{"compound": "NaMg₂AlS₄(100)", "space_group": "I-42m", "system": "9.0 Å thick film", "method": "BLYP", "VBM depth below vacuum [eV]": 5.69}
{"compound": "beta-TaNO(110)", "space_group": "P2₁/c", "system": "7.0 Å thick film", "method": "HSE06", "VBM depth below vacuum [eV]": 6.04}
{"compound": "SiSbTe₃", "space_group": "R-3", "system": "sheet, thickness of 4 layers", "method": "vdW-DF2", "VBM depth below vacuum [eV]": 4.77}
{"compound": "LuAgTe₂(100)", "space_group": "P-42₁m", "system": "3.4 Å thick film", "method": "WC", "VBM depth below vacuum [eV]": 4.96}
{"compound": "PdGeSe₄", "space_group": "P2/m", "system": "sheet, thickness of 2 layers", "method": "HSE06+D3(BJ)", "VBM depth below vacuum [eV]": 6.09}
{"compound": "Li₃AlGa₂O₆(010)", "space_group": "Cm", "system": "13.8 Å thick film", "method": "LDA", "VBM depth below vacuum [eV]": 6.13}
{"compound": "Ba₂HfOS₃(010)", "space_group": "Immm", "system": "5.0 Å thick film", "method": "HSE06", "VBM depth below vacuum [eV]": 5.29}
{"compound": "ordered InSe₀.₇₅S₀.₂₅", "system": "point defect Ga_In (site 1 of 4) in a sheet, 12.5% Ga doping", "method": "HSE06", "VBM depth below vacuum [eV]": 6.52}